Computed values

surface-hydroxylated m-HfO2(-111) (2.3 OH_t and 2.3 OH_br per nm²), Si atom (in CH3Cl2Si; bonded to C and 2 Cl, and to O of the surface) of reacted SiMeCl3 (split into CH3Cl2Si (on Hf and O) and Cl (on Hf)), coverage = 0.76/nm2 by PBEsol ΔSCF on r2SCAN+rVV10 geometries (remark: not checked against measurements; other products may be lower) -> core-level Si 2p3/2 binding-energy shift (relative to Si bonded to C and 3 Cl in gaseous SiMeCl3) -1.64 eV
clean anatase-TiO2(101) slab, Si atom (bonded to 3 C and Cl) of intact adsorbed SiMe3Cl, coverage = 0.86/nm2 by HSE06 ΔSCF on r2SCAN+rVV10 geometries (remark: not checked against measurements; at best metastable, as a reacted form is lower) -> ΔBE(Si 2p3/2) vs. Si bonded to 3 C and 1 Cl in Me3SiCl(g) -0.07 eV
bare (10-10) facet of hexagonal wurtzite ZnO, Si atom (in SiH2; bonded to 2 H, and to 2 O of the surface) of the adsorbed product of the step SiH3* → SiH2* + H* (earlier: SiH3(NiPr2) dissociates at its bond to NiPr2), coverage = 0.75/nm2 by PBEsol ΔSCF on r2SCAN+rVV10 geometries (remark: not checked against measurements; the product may have lower forms) -> Si 2p3/2 XPS chemical shift vs. the Si atom bonded to 3 H and N in the free SiH3(NiPr2) molecule 0.00 eV